HfZrO4 (space group No. 7), pair made of a N-for-O substitution and a Ti-for-Hf substitution, polar orthorhombic phase, alternating Hf/Zr (001) layers, charge state +3, O site coordinated by 2 Hf (2.04–2.13 Å) and 1 Zr (2.17 Å) | DFT-r2SCAN | Bader charge of O (one atom 1.5 Å from the defect's centre): -0.84 e | Bader charge of O (one atom 1.8 Å from the defect's centre): -0.89 e | Bader charge of O (one atom 2.2 Å from the defect's centre): -1.30 e | Bader charge of O (one atom 2.5 Å from the defect's centre): -1.31 e | Bader charge of Hf (one atom 2.9 Å from the defect's centre): 2.62 e | Bader charge of Zr (one atom 3.0 Å from the defect's centre): 2.65 e
monoclinic (P21/c) ZrO2 with Mg on 6.25% of the cation sites and Ta on 12.5% of the cation sites, stress-free, one quasi-random Zr26Ta4Mg2O64 cell | r2SCAN+rVV10 | mean static permittivity (at fixed strain): 20.3 | lowest principal static permittivity (at fixed strain): 16.6 | middle principal static permittivity (at fixed strain): 21.2 | highest principal static permittivity (at fixed strain): 23.1
bilayer of α-In2Se3-type Al2Te3 (fourfold side up) on α-In2Se3-type Al2Te3 (fourfold side down) with its upper layer shifted 5/12 of the cell's long diagonal from AbBcA AbCcA stacking, sites lettered from the bottom, anions in capitals, AbBcA BcAaB is at 1/3 | r2SCAN+rVV10 (remark: not checked against measurements) | energy relative to AbBcA BcAaB stacking: 10.99 meV per unit cell | interlayer spacing between the facing atomic planes: 3.543 Å
amorphous InGaZnO_x (In/Ga/Zn molar ratio 1/3/2), Ga atom (neighbours O at 1.82, 1.84, 1.84 and 1.86 Å; nearest metal Ga at 2.94 Å), quenched, defect-free, sample ID 8 | r2SCAN ΔSCF (remark: not checked against measurements; a learned potential made the glass) | core-level Ga 2p binding-energy shift (relative to its element's mean in the defect-free film): -0.28 eV